First-principles data

[r2SCAN] near-interface oxygen vacancy in a-SiO2/a-InGaZnO4, mixed Ga/In/Si coordination (1/1/1), 0.8 Å inside a-InGaZnO4 from interface 1 (remark: one site in one model; one charge is only metastable; the glass itself may hold the carrier; the same calculation in HSE06 missed its lab check): transition level above valence band of amorphous InGaZnO4 (+1/0) = 1.76 eV
[HISS] an O vacancy near the interface of amorphous Al2O3 on amorphous InGaZnO4, 2.0 Å into the amorphous Al2O3 from interface 2, at a site bonded to 2 Al (remark: one site in one model; one charge is only metastable; not converged with the cell's size; a lower structure may be missing; the same calculation in HSE06 missed its lab check): transition level above valence band of amorphous InGaZnO4 (+2/+1) = 5.49 eV, transition level above valence band of amorphous InGaZnO4 (+2/0) = 4.53 eV